We ran DFT (PBE) on the (111) surface of bcc Fe [Im-3m] (8.2 Å film) and found that its density of electronic states g(E) within roughly 0.2 eV on either side of the Fermi level is 1.152 states/eV per atom, its spin polarisation near the Fermi level is 9.58 % and its maximum local spin moment is 2.776 μ_B.